DFT results

r2SCAN (VASP) predicts that Na interstitial at the (111) ISF in cubic Si (silicon) (#227) (charge +1, relative to its lowest site in the bulk) (remark: not checked against measurements) has a site energy at 1.6 Å from the fault center with 6 Si neighbors of -0.730 eV, a site energy at 4.3 Å from the fault center with 4 Si neighbors of -0.012 eV, a site energy at 5.1 Å from the fault center with 4 Si neighbors of -0.008 eV and a site energy at 10.6 Å from the fault center with 4 Si neighbors of 0.001 eV.
r2SCAN (VASP) gives Cd on In's site at the coherent twin boundary on (111) in InP (F-43m) (a rotation twin, charge -1, relative to its site in the bulk on the polar fault's lower-energy side) (remark: not checked against measurements; uncertain by about 0.005 eV from the potential step across the fault) a relative energy of the site in a hexagonally stacked layer 1.3 Å from the fault centre towards the anion-terminated face of 0.004 eV, a site energy at 2.1 Å from the fault center toward the cation face (cubic stacking) of 0.021 eV, a segregation energy E_seg (negative if favorable) in locally cubic stacking, 4.7 Å from the fault center on the anion-face side of 0.000 eV and a site energy at 5.6 Å from the fault center toward the cation face (cubic stacking) of 0.016 eV.
r2SCAN (VASP) predicts that Sb_Ga at the (111) CTB in cubic GaAs (gallium arsenide) (#216) (a rotation twin, charge 0, relative to its site in the bulk) (remark: not checked against measurements) has a relative energy of the site in a hexagonally stacked layer 1.2 Å from the fault centre towards the anion-terminated face of -0.082 eV, a site energy at 2.0 Å from the fault center toward the cation face (cubic stacking) of -0.190 eV, a segregation energy E_seg (negative if favorable) in locally cubic stacking, 4.5 Å from the fault center on the anion-face side of 0.017 eV and a site energy at 5.3 Å from the fault center toward the cation face (cubic stacking) of 0.003 eV.
HSE06 on r2SCAN geometries (VASP) gives H interstitial at the (111) coherent twin boundary in cubic Ge (germanium) (#227) (charge +1, relative to its lowest site in the bulk) (remark: not checked against measurements) a site energy at 0.0 Å from the fault center with 2 Ge neighbors of -0.084 eV.
r2SCAN (VASP) gives P_C at the (111) intrinsic stacking fault in cubic SiC (silicon carbide) (#216) (charge +1, relative to its site in the bulk on the polar fault's lower-energy side) (remark: not checked against measurements; uncertain by about 0.01 eV from the potential step across the fault) a relative energy of the site in a hexagonally stacked layer 0.3 Å from the fault centre towards the anion-terminated face of 0.151 eV, an E_site at d = 2.2 Å from the fault center (cation-face side, hexagonal layer) of 0.006 eV, a segregation energy E_seg (negative if favorable) in locally cubic stacking, 2.8 Å from the fault center on the anion-face side of 0.236 eV, a site energy at 4.7 Å from the fault center toward the cation face (cubic stacking) of -0.034 eV and a site energy at 12.3 Å from the fault center toward the cation face (cubic stacking) of -0.002 eV.
r2SCAN (VASP) predicts that Te_P at the (111) intrinsic stacking fault in cubic GaP (gallium phosphide) (#216) (charge +1, relative to its site in the bulk on the polar fault's lower-energy side) (remark: not checked against measurements; uncertain by about 0.005 eV from the potential step across the fault) has a relative energy of the site in a hexagonally stacked layer 0.4 Å from the fault centre towards the anion-terminated face of -0.048 eV, an E_site at d = 2.8 Å from the fault center (cation-face side, hexagonal layer) of -0.038 eV, a segregation energy E_seg (negative if favorable) in locally cubic stacking, 3.6 Å from the fault center on the anion-face side of -0.011 eV, a site energy at 5.9 Å from the fault center toward the cation face (cubic stacking) of -0.002 eV and a segregation energy E_seg (negative if favorable) in locally cubic stacking, 9.9 Å from the fault center on the anion-face side of 0.000 eV.